Computed values

a-HfO2 with a GaW metal gate was studied in r2SCAN meta-GGA (remark: a learned potential made the glass; this method failed a lab check: effective work function on HfO₂), where its effective work function equals 4.06 eV. La3Hf on amorphous HfSiO4 was studied in r2SCAN meta-GGA (remark: a learned potential made the glass; this method failed a lab check: effective work function on HfO₂), where its effective work function equals 3.66 eV. a-SiO2 with a Sb3Mo metal gate was studied in r2SCAN meta-GGA (remark: a learned potential made the glass), where its effective work function equals 4.49 eV, its work function of the metal surface exposed by separating the interface equals 4.38 eV and its work of separation with slabs frozen at the interface geometry equals 0.062 J/m^2. Within r2SCAN meta-GGA, a-Al2O3 with a GaV metal gate (remark: a learned potential made the glass; this method failed a lab check: effective work function on HfO₂) is found to have an effective work function of 4.21 eV. Within r2SCAN meta-GGA, a-HfO2 with a Re metal gate (remark: a learned potential made the glass; this method failed a lab check: effective work function on HfO₂) is found to have an effective work function of 4.15 eV. a-HfO2 with an AgMg metal gate was studied in r2SCAN meta-GGA (remark: a learned potential made the glass; this method failed a lab check: effective work function on HfO₂), where its effective work function equals 3.42 eV. a-ZrO2 with a TiY metal gate was studied in r2SCAN meta-GGA (remark: a learned potential made the glass; this method failed a lab check: effective work function on HfO₂), where its effective work function equals 3.61 eV. Within r2SCAN meta-GGA, a-ZrO2 with a Pd3Ba metal gate (remark: a learned potential made the glass; this method failed a lab check: effective work function on HfO₂) is found to have an effective work function of 3.89 eV. Within r2SCAN meta-GGA, a-Al2O3 with an AlTc metal gate (remark: a learned potential made the glass; this method failed a lab check: effective work function on HfO₂) is found to have an effective work function of 3.96 eV. Within r2SCAN meta-GGA, a-HfSiO4 with a Pb metal gate (remark: a learned potential made the glass; this method failed a lab check: effective work function on HfO₂) is found to have an effective work function of 4.22 eV. Within r2SCAN meta-GGA, a-HfO2 with an IrLu metal gate (remark: a learned potential made the glass; this method failed a lab check: effective work function on HfO₂) is found to have an effective work function of 3.54 eV. a-ZrO2 with a Nb3Zr metal gate was studied in r2SCAN meta-GGA (remark: a learned potential made the glass; this method failed a lab check: effective work function on HfO₂), where its effective work function equals 3.77 eV. CaZr on amorphous HfSiO4 was studied in r2SCAN meta-GGA (remark: a learned potential made the glass; this method failed a lab check: effective work function on HfO₂), where its effective work function equals 3.76 eV. Y3Ta on amorphous SiO2 was studied in r2SCAN meta-GGA (remark: a learned potential made the glass), where its effective work function equals 3.25 eV and its work function of the metal surface exposed by separating the interface equals 2.88 eV. Within r2SCAN meta-GGA, a-ZrO2 with a Re3Pb metal gate (remark: a learned potential made the glass; this method failed a lab check: effective work function on HfO₂) is found to have an effective work function of 4.45 eV. Within r2SCAN meta-GGA, a-Al2O3 with a SbTa metal gate (remark: a learned potential made the glass; this method failed a lab check: effective work function on HfO₂) is found to have an effective work function of 4.70 eV.